Calculated properties

Calculations on VRe [P21/m] with LDA yield a density of states within about 0.2 eV of the Fermi level of 0.610 states/eV per atom and a mean Fermi velocity of 5.246 10⁵ m/s.
With HSE06, we obtain for MnCo₄Al₂Cd [Pmmm, #47] (remark: doubtful: the cell isn't fully relaxed; without LO-TO splitting) a top optical phonon of 295 cm⁻¹.
Calculations on dimorphite (As₄S₃) ((001) in-plane biaxial strain of -0.5%) with rev-vdW-DF2 yield a mean electron mass of 0.80 electron masses.
With PBEsol, we obtain for RuZr5N5 [C2/m] (-1.5% uniaxial strain along [100]) a volume of 12.5 Å³ per atom.
With LDA, we obtain for C6H4BCl3N2Se [C2/m] (at 3 GPa) (remark: doubtful) a hole mass (harmonic mean over directions) of 1.858 m_e.
With TPSS, we obtain for SrCrFeP2 [I-4m2] an energy of formation of -0.72 eV per atom.
With vdW-DF2, we obtain for In5GaSb5As [P3m1] a volume of 37.7 Å³ per atom.
Calculations on W₃Au [Pm3̄n, #223] with HSE06 yield a volume of 15.9 Å³ per atom.
With r2SCAN+rVV10, we obtain for ZrSnPt₂Se₈ [P1, #1] ((001) in-plane biaxial strain of -2%) a computed band gap of 0.57 eV.
Calculations on Zr₄NbN₄ [I4/m, #87] with WC yield a density of states within about 0.2 eV of the Fermi level of 0.354 states/eV per atom.
Calculations on MgYAg₂ [P4/mmm, #123] with PET-OMat-S (machine-learned potential) (remark: without LO-TO splitting) yield a top optical phonon of 194 cm⁻¹.
With PBEsol, we obtain for Be₂HgZnTeSe₃ [Cm, #8] a hole mass (harmonic mean over directions) of 0.257 m_e.
With r²SCAN, we obtain for Al₅Ga₃N₈ [C222, #21] (+1.5% uniaxial deformation along [100], cell otherwise fixed) a mean electron mass of 0.34 electron masses.
Calculations on Nb₄ReMo [Cmmm, #65] (P = 4.5 GPa) with r2SCAN-L yield a computed band gap of 0.00 eV.
Calculations on PrSCl [P4/nmm, #129] (shear strain of +3.6% between the [110] and [001] directions) with PBEsol yield a mean distance to the nearest neighbour of 2.802 Å, a shortest distance from Cl to its first shell of neighbours of 2.868 Å and a longest distance from Cl to its first shell of neighbours of 2.952 Å.
Calculations on CdZn₇S₈ [P3m1, #156] with HSE06 yield a computed band gap of 2.80 eV.
With PBEsol, we obtain for ZnSc₄As₄S [R3m, #160] a hole mass (harmonic mean over directions) of 2.021 m_e.
With PET-OMat-S (machine-learned potential), we obtain for BaAu2SiS3Se [P1] (P1 order with 40% unlike pairs) an energy relative to the P1 order with 50% unlike pairs of -1.348 meV/atom.
With DD-r2SCANH, we obtain for CH4N2Se [P21212] (at 2 GPa) a computed band gap of 4.55 eV.
With MVS, we obtain for α-quartz SiO₂ [P3₂21, #154] (shear strain of +3% between the [0001] and [112̄0] directions) (remark: doubtful) a hole mass (harmonic mean over directions) of 2.869 m_e.
With MS2, we obtain for MgIr₂CoC [P4/mmm, #123] an energy of formation of 0.01 eV per atom.
Calculations on K4ThSe4 [C2/m] with SevenNet-l3i5+D3(BJ) (machine-learned potential) yield a bulk modulus of 22 GPa.
With MS2, we obtain for Li₂SiTeO₆ [R3, #146] a computed band gap of 4.26 eV.
Calculations on WSn₃S₅Se₃ [Cm, #8] with r²SCAN yield a lattice constant a of 12.84 Å, a lattice constant b of 7.614 Å, a lattice constant c of 7.377 Å, a density of 5.239 g/cm³, a mean distance to the nearest neighbour of 2.522 Å and a β of the conventional cell of 124.5 °.